| formula | space group | case | theory | remark | result |
|---|---|---|---|---|---|
| Gd2O2Te | I4/mmm | (101) surface, 11.2 Å film | HSE06 | - | net magnetic moment μ 2.8 Bohr magnetons per atom |
| Hf2MoRu | P4/mmm, #123 | (110)-oriented surface, 11.4 Å thin film | HSE06 | - | calculated electronic band gap 0.0 eV |
| Mg2NbIr | F-43m, #216 | (110)-oriented surface, 13.5 Å thin film | r²SCAN | - | surface energy 1.7 J/m^2 |
| Na2CaPbCl6 | R3, #146 | Br dopant on a Cl site (site 2 of 2), site fraction 1/18 | r²SCAN+rVV10 | - | ΔE_sub 0.4 eV |
| HfCu2Si2 | I4/mmm, #139 | (100)-oriented surface, 3.7 Å thin film | r²SCAN | - | work function Φ 4.4 eV |
| SiSTe | P21/c, #14 | - | MS0 | - | reciprocal of the direction-averaged inverse hole effective mass 1.500 m0; median of the optical transition energies 5.915 eV |
| ZrGaAl2 | I4/mmm, #139 | Zn dopant on a Ga site, site fraction 1/9 | r²SCAN | doubtful | ΔE_sub 0.7 eV |
| gamma-VH2 | Fm-3m | neutral O interstitial, 24-atom cell | LDA | - | density of states N(E) averaged over approximately EF ± 0.4 eV 0.522 states/eV per atom; total spin moment ms of the cell 0.000 μB; maximum local spin moment 0.000 μB |